First-principles data

| crystal | space group | case | method | N(E) within ~0.2 eV of EF [states/eV per atom] |
|---|---|---|---|---|
| Ca3AuIn3Ge2(10-10) surface | P-62m | 19.0-Å-thick slab | optB88-vdW | 0.320 |